Calculated properties

MnFe2Ni9 [#65] by DFT (r2SCAN) → DOS near E_F (about ±0.4 eV) 0.536 states/eV per atom, spin polarisation near the Fermi level -45.94 %, maximum atom-resolved spin moment 3.607 μ_B
IrPt [Cmmm] by MACE-MPA-0 (machine-learned potential) → ΔH_f 0.22 eV atom⁻¹
ordered Hf0.5Zr0.5MoO4 [#10] by hybrid DFT (HSE06) → maximum atom-resolved spin moment 1.299 μ_B
SnZn3Zr4O12 [#204] by DFT-PBEsol → ΔH_f -2.58 eV atom⁻¹
ordered Hf0.25Zr0.75O2 [#115] by SevenNet-0 (machine-learned potential) → V/N 11.6 Å3/atom
Hf2ZrS2Se4 [Cm] by DFT (LDA) → calculated smallest direct gap 0.704 eV
BaCdSb2 [#139], -3% biaxial strain in the (001) plane by PET-OMAD-S (machine-learned potential) → V/N 29.7 Å3/atom
ordered WGe0.5Si1.5 [#38] by PBE+SOC → DOS near E_F (about ±0.2 eV) 0.111 states/eV per atom
ordered Hf0.75Zr0.25O2 [#115], +2.4% biaxial strain in the (001) plane by DFT (LDA) → E(ε) − E(0) 23.33 meV atom⁻¹, average in-plane normal stress (+ tensile, − compressive) 14.12 GPa
RbKCrF6 [#186] by PBE+U → net magnetic moment μ 0.22 μB per atom
InGe2SbTe5 [#156] by DFT (LDA) → ΔH_f -0.14 eV atom⁻¹
Ga2AlP2As [#119] by MACE-MPA-0 (machine-learned potential) → V/N 21.7 Å3/atom